Task: estimate the HSE06 hybrid DFT result for Si on Ga's site with added H near the interface of Al2O3 on cation-terminated In0.5Ga0.5As(001) (3.7 Å inside In0.5Ga0.5As from interface 1, the cation-terminated top In0.5Ga0.5As (001) surface capped by Al2O3) (remark: one site in one model; one charge is only metastable; this method missed its lab check).
Answer: defect transition level (+1/0) above E_V of In0.5Ga0.5As -0.10 eV